Calculated properties

crystal	symmetry	theory	result	expt.
SnYLa	#139	r2SCAN	Re εr at 633 nm wavelength -0.12; ε″(633 nm) 17	-
Al2Ag5Mg	#139	r2SCAN	Bader volume averaged over Mg sites 5.8 Å³; Bader volume averaged over Ag sites 20.7 Å³; Bader volume averaged over Al sites 12.3 Å³	-
Rh2Ca3As4	#12	r2SCAN	electronic DOS at the Fermi energy 0.34 per eV per atom	-
Ti10BaS16	#2	r2SCAN	Bader volume averaged over Ba sites 28.4 Å³; Bader volume averaged over Ti sites 9.3 Å³; Bader volume averaged over S sites 24.7 Å³	-
Be2Ta3	#127	r2SCAN	G 115 GPa; Poisson's ratio σ 0.25; density 13.2 g/cm^3; K 195 GPa; universal elastic anisotropy index 0.32; ratio of bulk to shear moduli (K/G) 1.70	density = 13.27 g/cm³ (X-ray density)
Cs2CeAsS3Cl2	Pnma	r2SCAN+rVV10 shifted to the HSE06 gap	long-wavelength refractive index 1.94; high-frequency dielectric constant ε∞ 3.77; refractive index n (λ = 589 nm) 1.99; long-wavelength birefringence 0.090; Δn(589 nm) 0.107; Abbe number (νd) 26	-
TlK2BO3	#59	r2SCAN with spin–orbit coupling	electronic band gap at the r2SCAN+SOC level 2.55 eV	-
RuCoCrSi	#216	r2SCAN	optical reflectivity R at 450 nm 60 %; optical reflectivity R at 550 nm 51 %; optical reflectivity R at 633 nm 48 %; optical reflectivity R at 650 nm 47 %	-
Cr2K2GeS6	#12	r2SCAN	DOS effective mass md* of the conduction band 3.4 m_e; 300 K effective density of conduction-band states NC 1.5e+20 cm^-3; spacing of the two lowest conduction bands in the spin channel of the CBM 0.03 eV; effective hole mass 2.2 m_e; m*_DOS,h 5.2 m_e; Nv at room temperature 3e+20 cm^-3	-
MnNi2Si	#123	r2SCAN	electronic DOS at the Fermi energy 0.43 per eV per atom	-
U2NiRbS4	#63	r2SCAN	total magnetic moment per atom 0.6 μ_B/atom	-
Ag2Ga3	Fdd2	r2SCAN	worst-axis ρ0λ 13.8 ×10⁻¹⁶ Ω m²	-